Calculated properties

rev-vdW-DF2//r2SCAN+rVV10 predicts that the reaction OH(surface) + 1/2 Br2(g) → Br(surface) + 1/2 O2(g) + 1/2 H2(g) on Br-exchanged β-Si$_{3}$N$_{4}$(0001) (initially 6.0 OH and 6.0 NH per nm², 0.7 OH per nm² replaced by Br) (1.50 nm² cell) (remark: not checked against measurements; the starting surface has a lower form) has a mean energy of reaction for building up this coverage from zero of 2.35 eV.
r2SCAN+rVV10 gives the reaction N(surface) + 3 HF(g) → 3 F(surface) + NH3(g) on GaN(10-10), bare before modification, with each of 2.0 N per nm² replaced by 3 F (0.99 nm² cell) (remark: not checked against measurements) a mean energy of reaction for building up this coverage from zero of -3.98 eV and a mean reaction energy between 1.0 nm⁻² and this coverage of -3.65 eV.
RPA@PBEsol//r2SCAN+rVV10 gives the reaction O(surface) + 2 HCl(g) → 2 Cl(surface) + H2O(g) on initially bare amorphous Al$_{2}$O$_{3}$ surface after substitution of 2 Cl for each of 5.4 O atoms per nm² (1.11 nm² cell) (remark: not checked against measurements; a rebuilt layer, which a real surface needn't reach; one patch of a glass that a learned potential made) a mean energy of reaction for building up this coverage from zero of -0.68 eV.
rev-vdW-DF2//r2SCAN+rVV10 gives the reaction O(g) → O(surface) on O-covered Nb(110) at a coverage of 13.0 O atoms/nm², starting from the clean surface (0.92 nm² cell) (remark: r2SCAN+rVV10 missed its lab check) a mean energy of reaction for building up this coverage from zero of -7.64 eV.
RPBE//r2SCAN+rVV10 gives the reaction NH2(surface) + 1/2 F2(g) → F(surface) + 1/2 N2(g) + H2(g) on NH$_{2}$-functionalized reconstructed α-cristobalite SiO$_{2}$(101) after replacing 2.5 NH$_{2}$ per square nanometre with F (1.63 nm² cell) (remark: not checked against measurements; the surface is metastable, as it has a lower form) a mean energy of reaction for building up this coverage from zero of -2.83 eV.
r2SCAN+rVV10 predicts that the reaction 1/2 I2(g) → I(surface) on I/Si(111), coverage 2.6 I nm⁻², adsorbed on the clean 2×2 adatom/rest-atom reconstruction (1.53 nm² cell) (remark: this method missed its lab check on metals; a rebuilt layer, which a real surface needn't reach) has a mean energy of reaction for building up this coverage from zero of -2.09 eV and a mean reaction energy between 1.3 nm⁻² and this coverage of -2.04 eV.
r2SCAN+rVV10 gives the reaction HF(g) → HF(surface, split or whole) on Ge(111), with one H on each top Ge atom, after adsorbing 1.6 HF per nm² (1.25 nm² cell) (remark: this method missed its lab check on metals; a rebuilt layer, which a real surface needn't reach) a mean energy of reaction for building up this coverage from zero of -0.13 eV and a mean reaction energy between 0.8 nm⁻² and this coverage of -0.51 eV.
rev-vdW-DF2//r2SCAN+rVV10 predicts that the reaction H(surface) + 1/2 F2(g) → F(surface) + 1/2 H2(g) on 4H-SiC(000-1), with one H on each top C atom, after replacing 6.1 H per nm² by F (0.98 nm² cell) (remark: r2SCAN+rVV10 missed its lab check on metals; a rebuilt layer, which a real surface needn't reach; on the hexagonally stacked one of this polytype's two terraces) has a mean energy of reaction for building up this coverage from zero of -2.30 eV.
rev-vdW-DF2//r2SCAN+rVV10 gives the reaction O(surface) + 2 HF(g) → 2 F(surface) + H2O(g) on initially clean SrO-ended tetragonal SrTiO$_{3}$(001) slab in which 7.4 O nm⁻² have each been replaced by 2 F (1.21 nm² cell) (remark: not checked against measurements; a rebuilt layer, which a real surface needn't reach) a mean energy of reaction for building up this coverage from zero of -2.30 eV and a mean reaction energy between 5.0 nm⁻² and this coverage of -1.88 eV.
HSE06//r2SCAN+rVV10 gives the reaction HCl(g) → HCl(surface, split or whole) on 0.9 HCl/nm² adsorbed on hydroxylated monoclinic ZrO$_{2}$(001) with an initial bridging-OH coverage of 7.5 nm⁻² (1.07 nm² cell) (remark: not checked against measurements) a mean energy of reaction for building up this coverage from zero of -1.20 eV.
RPBE//r2SCAN+rVV10 predicts that the reaction F(g) → F(surface) on F-covered W(100) at a coverage of 1.3 F atoms/nm², starting from the clean surface (0.80 nm² cell) (remark: r2SCAN+rVV10 missed its lab check; r2SCAN+rVV10's magnetism here may be an artefact) has a mean energy of reaction for building up this coverage from zero of -5.25 eV.
rev-vdW-DF2//r2SCAN+rVV10 predicts that the reaction F(g) → F(surface) on F/O/Ir(111) with θ_O = 0.25 ML (fcc, 2×2) and 23.6 F nm⁻² (1.02 nm² cell) (remark: r2SCAN+rVV10 missed its lab check; a rebuilt layer, which a real surface needn't reach) has a mean energy of reaction for building up this coverage from zero of -3.10 eV.
rev-vdW-DF2//r2SCAN+rVV10 predicts that the reaction H2O(g) → O(surface) + H2(g) on C54-TiSi$_{2}$(001), restructured from the clean surface, after adsorbing 7.7 O per nm² (1.57 nm² cell) (remark: not checked against measurements; a rebuilt layer, which a real surface needn't reach) has a mean energy of reaction for building up this coverage from zero of -1.63 eV.